DFT results

When the reaction OH(surface) + 1/2 Cl2(g) → Cl(surface) + 1/2 O2(g) + 1/2 H2(g) on partially Cl-exchanged GaN(10-10) (6.1 OH per nm² replaced by Cl), originally with one OH on each top Ga and one H on each top N (periodic surface cell, 0.99 nm² in area) is calculated with HSE06//r2SCAN+rVV10 (remark: not checked against measurements), the mean energy change of the reaction on going from zero to this coverage is 1.22 eV.
When the reaction O(surface) + 1/2 S2(g) → S(surface) + 1/2 O2(g) on initially bare tetragonal SrTiO3(001), TiO2-ended, after replacing 7.4 O per nm² by S (periodic surface cell, 1.21 nm² in area) is calculated with rev-vdW-DF2//r2SCAN+rVV10 (remark: not checked against measurements; a rebuilt layer, which a real surface needn't reach), the mean energy change of the reaction on going from zero to this coverage is 1.81 eV.
We ran rev-vdW-DF2//r2SCAN+rVV10 on the reaction H(surface) + 1/2 Cl2(g) → Cl(surface) + 1/2 H2(g) on H-terminated Ge(111) surface, one H atop each top Ge atom, after Cl substitution of 0.8 H nm⁻² (periodic surface cell, 1.25 nm² in area) (remark: r2SCAN+rVV10 missed its lab check on metals) and found that its mean energy change of the reaction on going from zero to this coverage is -1.64 eV.
We ran rev-vdW-DF2//r2SCAN+rVV10 on the reaction NH3(g) → N(surface) + 3/2 H2(g) on initially bare Ir(100), after adsorbing 10.2 N per nm² (1.18 nm² cell) (remark: r2SCAN+rVV10 missed its lab check; a rebuilt layer, which a real surface needn't reach) and found that its mean energy change of the reaction on going from zero to this coverage is 0.96 eV.
We ran HSE06//r2SCAN+rVV10 on the reaction HCl(g) → Cl(surface) + 1/2 H2(g) on 4H polytype SiC(11-20), adsorbed Cl coverage 1.9 nm⁻² on the initially clean surface (periodic surface cell, 1.07 nm² in area) (remark: r2SCAN+rVV10 missed its lab check on metals) and found that its mean energy change of the reaction on going from zero to this coverage is -1.15 eV.
We ran RPBE//r2SCAN+rVV10 on the reaction F(g) → F(surface) on Si(111)(2×2) + 1.3 F/nm², adsorbed on the bare adatom–rest-atom surface (periodic surface cell, 1.53 nm² in area) (remark: r2SCAN+rVV10 missed its lab check on metals) and found that its mean energy change of the reaction on going from zero to this coverage is -5.34 eV.
When the reaction O(g) → O(surface) on initially bare Rh(111), after adsorbing 12.1 O per nm² (0.75 nm² cell) is calculated with r2SCAN+rVV10 (remark: this method missed its lab check; a rebuilt layer, which a real surface needn't reach; r2SCAN+rVV10's magnetism here may be an artefact), the mean energy change of the reaction on going from zero to this coverage is -4.59 eV.
When the reaction 1/2 Cl2(g) → Cl(surface) on Pd(111) slab, initially bare, with Cl surface coverage of 5.1 atoms per square nanometre (periodic surface cell, 0.79 nm² in area) is calculated with rev-vdW-DF2//r2SCAN+rVV10 (remark: r2SCAN+rVV10 missed its lab check; its electronic state is in doubt; r2SCAN+rVV10's magnetism here may be an artefact), the mean energy change of the reaction on going from zero to this coverage is -1.78 eV and the coverage-averaged reaction energy, 3.8 nm⁻² → this coverage is -1.70 eV.